DFT results

Formula; Case; Method; Remark; Transition level above valence band of amorphous In2O3 (+1/0) [eV]
O-vacancy complex with 2 N in place of 2 neighboring O, near the interface between amorphous HfO2 and the amorphous In2O3 beneath it; 1.0 Å into the amorphous HfO2 from interface 1; r²SCAN; "one site in one model; one charge is only metastable; the defect moves or rebonds away from this site; includes a wider rearrangement of the stack; the same calculation in HSE06 missed its lab check"; 1.55